Calculated properties

- Ba2BiNbO6 (010) (C2/m, No. 12), film thickness 6.0 Å: r2SCAN+rVV10 ionization potential 5.61 eV
- SrAuP (11-20) (P-6m2, No. 187), film thickness 4.3 Å: vdW-DF2 ionization potential 2.88 eV
- Sb6S4Se2Te3, nanosheet: DFT (r2SCAN) (remark: doubtful) ionization potential 5.08 eV
- Mg2AgAlSe4 (100) (I-42m, No. 121), film thickness 8.9 Å: DFT (PBEsol) ionization potential 5.91 eV
- SbGaS2Te (010) (Cc, No. 9), film thickness 9.3 Å: hybrid DFT (HSE06) ionization potential 5.83 eV
- In2Te3 (10-11) (R-3c, No. 167), film thickness 9.2 Å: BLYP ionization potential 5.14 eV
- pyrite LiO2 (001), film thickness 9.6 Å: hybrid DFT (HSE06) ionization potential 6.09 eV
- Tl2ReCl6 (Fm-3m), (111) surface, 22.5 Å film: DFT (PBEsol) (remark: not the ground state) ionization potential 5.55 eV
- Ag2TeI4 (100) (I4/m, No. 87), film thickness 12.0 Å: r2SCAN+rVV10 ionization potential 6.27 eV
- RbNaMgO2, slab cut parallel to the (001) plane, around 9 Å in thickness, indices relative to the ordered structure's axes: HSEsol+SOC ionization potential 4.27 eV
- Cu2HfSSe2 (001) (C2/m, No. 12), film thickness 19.9 Å: r2SCAN+D3(BJ) ionization potential 4.61 eV
- CsO4Br (001) (I4_1/amd, No. 141), film thickness 11.1 Å: BLYP ionization potential 7.14 eV